With r2SCAN, we obtain for Rb2LiSeI [P4/nmm] a net spin moment of 0.0 μ_B/atom. Calculations on YSnSbO₆ [P321] with HSE06 yield a net spin moment of 0.0 μ_B/atom. Calculations on La₂H₃ [R3̄m] with r²SCAN+rVV10 yield a net spin moment of 0.0 μ_B/atom. With r2SCAN, we obtain for Lu₂O₃ (lutetium sesquioxide) [R3̄c] a net spin moment of 0.0 μ_B/atom. Calculations on Tl₄Al₃Si₃O₁₂Cl [P4̄3n] with r2SCAN yield a net spin moment of 0.0 μ_B/atom. With r2SCAN, we obtain for MgTi₃N₄ [Cmmm] a net spin moment of 0.0 μ_B/atom. With r2SCAN, we obtain for KNa₅As₂ [R3̄m] a net spin moment of 0.0 μ_B/atom. With r²SCAN+rVV10, we obtain for Cs₂Zn₂AsP [P6̄m2] a net spin moment of 0.0 μ_B/atom. With r²SCAN+rVV10, we obtain for Ac₂SnTe₄Se₃ [Amm2] a net spin moment of 0.0 μ_B/atom. Calculations on CaP2O6 [P1] with r2SCAN yield a net spin moment of 0.0 μ_B/atom. Calculations on Sr₂CoH₄ [I4/mmm] with r2SCAN yield a net spin moment of 0.0 μ_B/atom. Calculations on Nb6Cu4Ga3 [P212121] with PBEsol yield a net spin moment of 0.0 μ_B/atom. Calculations on Bi₂MoO₆ [Aea2] with r²SCAN+rVV10 yield a net spin moment of 0.0 μ_B/atom. Calculations on K₂PtTe₂ [Immm] with r²SCAN+rVV10 yield a net spin moment of 0.0 μ_B/atom. Calculations on TiOF₂ (titanyl fluoride) [Cc] with r²SCAN+rVV10 yield a net spin moment of 0.0 μ_B/atom. With r2SCAN, we obtain for Mg₂RhB₆ [Pmma] a net spin moment of 0.0 μ_B/atom.